Computed values

IrRuY2(110) slab in Fm-3m, cubic | r2SCAN (remark: on (110), C next to Ru and Y, H to Ru) | barrier to splitting adsorbed CH4 in r2SCAN 0.12 eV | transition-state energy for splitting CH4 in r2SCAN -0.13 eV
Sn2NiY3(101) slab in Pnma, orthorhombic | r2SCAN (remark: on (101), next to Y) | barrier to splitting adsorbed CH4 in r2SCAN 0.76 eV | barrier to splitting gaseous CH4 in r2SCAN 0.54 eV | transition-state energy for splitting CH4 in r2SCAN 0.54 eV
In2BiTe4(100) slab in I4/m, tetragonal | r2SCAN (remark: on (100), C next to Bi, H to Te) | barrier to splitting adsorbed CH4 in r2SCAN 1.91 eV | barrier to splitting gaseous CH4 in r2SCAN 1.8 eV | energy of CH4's fragments side by side in r2SCAN 1.08 eV | transition-state energy for splitting CH4 in r2SCAN 1.80 eV
SnBa8O6(100) slab in Amm2, orthorhombic | r2SCAN (remark: on the Ba3SnO2 side of (100), C next to Ba, H to Ba and O) | barrier to splitting adsorbed CH4 in r2SCAN 0.66 eV | barrier to splitting gaseous CH4 in r2SCAN 0.52 eV | transition-state energy for splitting CH4 in r2SCAN 0.52 eV